Simulation summary

* VMo3N4 (P-3m1, trigonal), F_N (next to 6 Mo), 6.25% F-doped, under -1% (0001) epitaxial strain: PBEsol density of states within about 0.4 eV of the Fermi level 0.455 states/eV per atom
* HfNbAlC (P-3m1, trigonal), Sc_Hf, site fraction 1/8: PBEsol density of states within about 0.4 eV of the Fermi level 0.360 states/eV per atom
* TaAl3 (Cmmm), W substituting for Ta, 1 in 9: PBEsol density of states within about 0.4 eV of the Fermi level 0.489 states/eV per atom
* HfWTi2O8 (Pmm2, orthorhombic), Bi_Ti (site 1 of 2), site fraction 1/4: r²SCAN (remark: doubtful: the average over energy may be far from the value at the Fermi level itself, and can even change the other way) density of states within about 0.4 eV of the Fermi level 0.178 states/eV per atom
* Hf3CN2 (C2/m, monoclinic): PBE density of states within about 0.4 eV of the Fermi level 0.249 states/eV per atom
* TaSiC2 (P63mc), N substituting for C (next to 3 Si and 1 Ta), 25% N: PBEsol density of states within about 0.4 eV of the Fermi level 0.501 states/eV per atom
* Y3Fe2 (P63/m, hexagonal): PBE+rVV10L density of states within about 0.4 eV of the Fermi level 1.156 states/eV per atom, spin polarisation near the Fermi level -27.99 %, largest spin moment on one atom 1.064 μB
* TiSi (Cmmm): RPBE density of states within about 0.4 eV of the Fermi level 0.636 states/eV per atom
* HfReSi (P-62m, hexagonal), Ga_Si (9-fold site), 16.7% Ga doping: LDA density of states within about 0.4 eV of the Fermi level 0.418 states/eV per atom
* Nb3C2I (P-3m1, trigonal): LDA density of states within about 0.4 eV of the Fermi level 0.480 states/eV per atom
* YAuCu4 (F-43m), Sc substituting for Y, 1 in 4: vdW-DF-cx density of states within about 0.4 eV of the Fermi level 0.491 states/eV per atom
* La3Sc (Imm2): revTPSS density of states within about 0.4 eV of the Fermi level 1.695 states/eV per atom
* TaNb3N4 (Imm2, orthorhombic), Bi_Nb (site 2 of 2), 16.7% Bi doping: PBEsol (remark: doubtful: the average over energy may be far from the value at the Fermi level itself, and can even change the other way) density of states within about 0.4 eV of the Fermi level 0.248 states/eV per atom
* PtPdSe4 (P2/m, monoclinic), neutral V_Pt, 24-atom host supercell: r²SCAN (remark: doubtful: the cell, or its vacuum, may be too small for this result) density of states within about 0.4 eV of the Fermi level 0.411 states/eV per atom
* MnB2 (P6/mmm, hexagonal): vdW-DF-cx density of states within about 0.4 eV of the Fermi level 0.275 states/eV per atom, largest spin moment on one atom 2.175 μB [expt.: ordered moment 2.6 μB (for Mn, 77 K)]
* Mg2Hg (Pnma), Pb substituting for Hg, 1 in 8: LDA density of states within about 0.4 eV of the Fermi level 0.335 states/eV per atom
* Ti2TaCo3 (Cm): PBEsol density of states within about 0.4 eV of the Fermi level 0.993 states/eV per atom
* Be12Ti (C2/m), neutral Be vacancy (12-fold site), 26-atom cell: LDA density of states within about 0.4 eV of the Fermi level 0.225 states/eV per atom
* SrCu2Ga (R-3m, rhombohedral), Cd_Ga, 25% Cd doping: r²SCAN density of states within about 0.4 eV of the Fermi level 0.441 states/eV per atom
* La2Pd4As3P (Amm2): LAK density of states within about 0.4 eV of the Fermi level 0.298 states/eV per atom
* Ca2CuO2Br2, neutral V_Br in a sheet, 28-atom host supercell: PBEsol (remark: doubtful) density of states within about 0.4 eV of the Fermi level 0.086 states/eV per atom
* CoFe (Pm-3m, cubic), neutral Fe_Co, 32-atom host supercell: PBE density of states within about 0.4 eV of the Fermi level 0.667 states/eV per atom, spin polarisation near the Fermi level -48.53 %, net spin moment of the cell 71.6 μB, largest spin moment on one atom 2.752 μB
* PdAl2 (Fm-3m, cubic): r²SCAN (remark: doubtful) density of states within about 0.4 eV of the Fermi level 0.331 states/eV per atom
* Hf3TiC4 (R-3m): LDA density of states within about 0.4 eV of the Fermi level 0.161 states/eV per atom
* Ta4CN (P-3m1, trigonal), neutral V_N, 24-atom host supercell: optB88-vdW density of states within about 0.4 eV of the Fermi level 0.521 states/eV per atom
* NiAs-type AuSn, Cd_Sn, site fraction 1/16: BLYP density of states within about 0.4 eV of the Fermi level 0.343 states/eV per atom
* AlV3 (Fm-3m, cubic): PBE density of states within about 0.4 eV of the Fermi level 1.188 states/eV per atom
* Mn (Fm-3m, cubic), neutral C_i, 27-atom host supercell: optB88-vdW (remark: doubtful) density of states within about 0.4 eV of the Fermi level 1.418 states/eV per atom
* hexagonal TaSi2: WC density of states within about 0.4 eV of the Fermi level 0.303 states/eV per atom
* Hf5C2N3 (C2/m, monoclinic), neutral V_Hf (next to 6 C), 30-atom host supercell: PBEsol density of states within about 0.4 eV of the Fermi level 0.231 states/eV per atom
* NbSe2, neutral V_Nb in a sheet, 36-atom host supercell: PBEsol density of states within about 0.4 eV of the Fermi level 0.486 states/eV per atom
* Hf3Ta3BC5 (P1), N substituting for C (site 1 of 5), 1 in 15: PBEsol density of states within about 0.4 eV of the Fermi level 0.270 states/eV per atom